First-principles data

DFT-PBEsol predicts that monoclinic RhZn2Ga (space group #11) has a volume of 13.9 Å³ per atom.
SevenNet-l3i5 (machine-learned potential) gives Sr2AsBr (space group R-3m) a lowest optical phonon at the zone centre (negative if imaginary) of 59.35 cm⁻¹.
DFT-HSE06 predicts that LiMgPtSb (space group F-43m) has a bulk modulus of 94 GPa.
rigid-ion Morse (force field) predicts that orthorhombic BaSr3Ti4O12 (space group #38) (remark: without LO-TO splitting) has a highest zone-center phonon of 838 cm⁻¹.
DFT-PBEsol predicts that trigonal Ga2Al2NP3 (space group #156) (+3% uniaxial strain along [0001]) has a volume of 18.0 Å³ per atom.
DFT-r2SCAN predicts that tetragonal LaCuAuSn2 (space group #119) (on the lattice of LaCuAuGe2) has a calculated band gap of 0.00 eV.
PET-OMat-S (machine-learned potential) gives V4Rh4As3P (space group Pm) a volume of 14.3 Å³ per atom.
DFT-PBEsol predicts that monoclinic ZrSi2O6 (space group #5) has a calculated smallest direct gap of 5.473 eV.
RPA@r²SCAN predicts that hexagonal Zr4SnC2Se (space group #187) has a formation energy of -1.14 eV per atom.
SevenNet-l3i5 (machine-learned potential) gives orthorhombic GaTaO4 (space group #18) an energy relative to the P2/c order of 36.62 meV/atom.
DFT-HSE06 gives hexagonal InGeP (space group #186) (-4.5% biaxial strain in the (11-20) plane) a calculated band gap of 0.00 eV.
LDA (VWN) predicts that monoclinic Ti3Co7 (space group #12) (at 10 GPa) has a density of states within about 0.2 eV of the Fermi level of 1.073 states/eV per atom.